DFT results

an extra Rh atom in amorphous ZrSiO4, Fermi level at mid-gap
functional: DD-PBE0 on r²SCAN geometries
remark: not checked against measurements; a learned potential made the glass
most stable charge state: 1 e

rutile SnO2 (P42/mnm), Mo on Sn's site, in its lowest form at each charge
functional: HSE06 hybrid DFT
remark: not checked against measurements
relaxation volume (charge +2, Fermi level at the valence band top): -4.4 Å³
relaxation volume (charge +2, Fermi level at the conduction band bottom): 13.3 Å³
slope of the formation energy with tensile biaxial strain in the (001) plane (charge +2, Fermi level at the valence band top): 57 meV/%
slope of the formation energy with tensile strain under uniaxial stress along [100] (charge +2, Fermi level at the valence band top): 12 meV/%

benzotriazole adsorbed on bare monoclinic HfO2(-111), coverage 0.76 per nm², reacted: split into C6H4N3 (on Hf) and H (on O), 1 N-H bond opened
functional: ωB97M-V//r²SCAN+rVV10
remark: other products may be lower
reactive adsorption energy from the gas (negative if exothermic): -2.70 eV

ferroelectric SBT, ruthenium incorporated on the bismuth sublattice
functional: r2SCAN meta-GGA
remark: the spin is unsure
local moment on the Ru atom (charge +4, in its PAW sphere): 0.57 μB
local moment on the Ru atom (charge +2, in its PAW sphere): 1.91 μB
local moment on the Ru atom (charge +1, in its PAW sphere): 1.48 μB
local moment on the Ru atom (charge 0, in its PAW sphere): 0.85 μB

excess Y atom dissolved in fluorosilicate glass (SiOF) at 7% F, EF − E_VBM = Eg/2
functional: PBEsol on r²SCAN geometries
remark: not checked against measurements; the glass is a bond-switching model
most stable charge state: 1 e

amorphous Al2O3 film on amorphous InGaZn4O7, Zn atom (bonded to 2 O at 1.96 to 2.09 Å and 1 Ga at 2.38 Å; 1.7 Å from the defect's centre; 0.1 Å into the amorphous Al2O3 from the interface) at an O vacancy (charge 0; 1.0 Å into the amorphous InGaZn4O7 from the interface) in a stack
functional: r²SCAN ΔSCF on HSE06 geometries
remark: atoms' shifts narrowly missed their lab check; one small model of the interface; includes a wider rearrangement of the stack; atoms move off their sites
core-level Zn 2p binding-energy shift (relative to the same atom without the defect): 0.24 eV

gas-phase dissociation GeMe3(dmp) → GeMe3 + dmp, dmp: 3-dimethylaminopropyl
functional: ωB97M-V//ωB97X-D3(BJ)
remark: not checked against measurements
bond dissociation energy at 0 K: 3.34 eV

amorphous InGaZnO4 with 6.9 OH per nm², surface Ga atom (bonded to 3 O, and to N of the adsorbate; 1.3 Å below the adsorbate-free surface's top heavy atom) beside the adsorbed product of the step O-Sn(iPr)(NMe2)2* + H2O → O-Sn(iPr)(NMe2)(OH)* + HNMe2 (earlier: Sn(iPr)(NMe2)3 binds at O-H and loses NMe2 as HNMe2), coverage 0.86 per nm²
functional: PBEsol ΔSCF on r²SCAN+rVV10 geometries
remark: its lab check passed, but had no case like this; one small patch, and a learned potential made the glass; the surface is metastable, as it has a lower form; its calibration, in a metal, may not carry over; the product may have lower forms
core-level Ga 2p3/2 binding energy (from the vacuum level of the adsorbate-free surface, calibrated to one measured line): 1121.91 eV

NO(ads) on Mo(110) with an initial acetylacetonate coverage of 2.3 per nm², 1.75 nm² cell, acac: acetylacetonate
functional: RPBE//rev-vdW-DF2
remark: the same calculation in rev-vdW-DF2 missed its lab check on clean surfaces; the layer has a lower arrangement that the search missed
adsorption energy (negative if bound): -2.57 eV

amorphous indium gallium zinc oxide with an atomic ratio of In:Ga:Zn = 1:3:2, Ga atom (neighbours O at 1.90, 1.95, 1.98 and 2.03 Å; H at 1.69 Å; nearest metal Zn at 2.82 Å; 1.69 Å from the defect) at an O vacancy with one H 3.9 Å away (charge -1; as H on metal; the missing O was bonded to 1 Ga and 3 Zn; the metals nearest to the vacant site are Ga at 1.6 Å, Zn at 1.6 Å, Ga at 2.0 Å, Ga at 3.2 Å and Ga at 3.3 Å)
functional: HSE06 ΔSCF on r²SCAN geometries
remark: not checked against measurements; a learned potential made the glass; it may ionize in a larger cell; metals trap two of the electrons, and in HSE06 such forms are almost never as stable as charge +1; without the cell's charged background, about 0.2 eV higher per unit of positive charge
core-level Ga 2p binding-energy shift (relative to its element's mean in the defect-free film): 0.00 eV

indium(III) arsenide, bismuth incorporated on the arsenic sublattice, electrically neutral
functional: HSE06 (partly with r²SCAN force constants) + T-matrix and Boltzmann transport
remark: the same calculation in r2SCAN missed its lab check
lattice thermal conductivity at 300 K (1e17 defects/cm³): 27.2 W/(m K)
lattice thermal conductivity at 300 K (1e18 defects/cm³): 26.5 W/(m K)
lattice thermal conductivity at 300 K (1e19 defects/cm³): 22.8 W/(m K)
lattice thermal conductivity at 300 K (1e20 defects/cm³): 14.9 W/(m K)
lattice thermal conductivity at 300 K (1e21 defects/cm³): 7.27 W/(m K)

TaI/TaSi2(10-12) (Si-terminated, Si precoverage 15.7 nm⁻²), surface cell area 1.53 nm²
functional: optB88-vdW//rev-vdW-DF2
remark: the same calculation in rev-vdW-DF2 missed its lab check on clean surfaces; the surface itself rearranges; the layer rearranges into a lower form than its reference; the layer is metastable
formation energy (against Ta(s), HI(g) and H2(g)): -2.09 eV
change in adsorption energy from the clean surface (positive if weaker): -0.35 eV